DFT results

When the (10-10) surface of hexagonal Mn2 Ti1 [#194] (terminated by Mn over 2 Ti) is calculated with r2SCAN meta-GGA, the isotropic surface stress f (tensile positive) is -0.7 N/m. When the (110) surface of monoclinic P4 V1 [#15] (terminated by a half-occupied layer of P over P) is calculated with r2SCAN meta-GGA, the isotropic surface stress f (tensile positive) is 3.2 N/m. We ran r2SCAN meta-GGA on the (10-11) surface of MgAl2Si2 [P-3m1] (ending in Al over Si) and found that its isotropic surface stress f (tensile positive) is 0.7 N/m. We ran r2SCAN meta-GGA on the (110) surface of monoclinic B2 S6 Sr3 [#15] (terminated by Sr over S) and found that its isotropic surface stress f (tensile positive) is 0.4 N/m. We ran r2SCAN meta-GGA on the (112) surface of NiPt [I41/amd] (ending in NiPt over NiPt) and found that its isotropic surface stress f (tensile positive) is 2.9 N/m. We ran r2SCAN meta-GGA on the (101) surface of tetragonal B2 Fe5 Si1 [#140] (terminated by a half-occupied layer of Si over Fe) and found that its isotropic surface stress f (tensile positive) is 2.3 N/m. When the (101) surface of YSc2InO [P4/mmm] (ending in half a plane of ScInO over YSc) is calculated with r2SCAN meta-GGA, the isotropic surface stress f (tensile positive) is 1.2 N/m. When the (110) surface of monoclinic C1 N2 Zr8 [#12] (terminated by a half-occupied layer of C over Zr) is calculated with r2SCAN meta-GGA, the isotropic surface stress f (tensile positive) is 2.3 N/m. We ran r2SCAN meta-GGA on the (101) surface of tetragonal In1 Ru1 Sc2 [#123] (terminated by a half-occupied layer of Ru over Sc) and found that its isotropic surface stress f (tensile positive) is 0.8 N/m. When the (110) surface of Ti6In2O [C2/m] (ending in TiIn over 2 Ti) is calculated with r2SCAN meta-GGA, the isotropic surface stress f (tensile positive) is 2.1 N/m. When the (001) surface of orthorhombic C1 Ta2 [#62] (terminated by a half-occupied layer of Ta over C, C and 4 Ta) is calculated with r2SCAN meta-GGA, the isotropic surface stress f (tensile positive) is 2.5 N/m. When the (001) surface of monoclinic As1 Se1 Te2 Y4 [#10] (terminated by a half-occupied layer of Te over 2 Y) is calculated with r²SCAN+rVV10, the isotropic surface stress f (tensile positive) is 1.3 N/m.